DFT results

With r2SCAN+rVV10, we obtain for Ba2SnBi4 (I4/mmm, no. 139) a formation enthalpy of -0.57 eV atom⁻¹.
With r²SCAN, we obtain for Ca5Cu2N4 (P4/ncc) a formation enthalpy of -0.80 eV atom⁻¹.
Calculations on α-V5As3 with r²SCAN yield a formation enthalpy of -0.50 eV atom⁻¹.
Calculations on CaPd5In2 (Immm, no. 71) with r²SCAN yield a formation enthalpy of -0.55 eV atom⁻¹.
Calculations on Cs3K(SeO3)2 (P-3m1, no. 164) with r²SCAN yield a formation enthalpy of -1.60 eV atom⁻¹.
With r²SCAN, we obtain for Ti2TaGe (P4/mmm) a formation enthalpy of -0.39 eV atom⁻¹.
With r2SCAN+rVV10, we obtain for C2H8AsNO6 (P21/c, no. 14) a formation enthalpy of -0.88 eV atom⁻¹.
Calculations on Cu2F3 (Imm2, no. 44) with r²SCAN yield a formation enthalpy of -1.51 eV atom⁻¹.
With r²SCAN, we obtain for Ca4CuAg (C2/c) a formation enthalpy of -0.11 eV atom⁻¹.
With r²SCAN, we obtain for Mg2Zr (C2/m, no. 12) a formation enthalpy of 0.01 eV atom⁻¹.
With r²SCAN, we obtain for Cs2RbGdF6 (Fm-3m, no. 225) a formation enthalpy of -3.51 eV atom⁻¹.
With r²SCAN, we obtain for LaMgAgSi2 (I-4m2) a formation enthalpy of -0.51 eV atom⁻¹.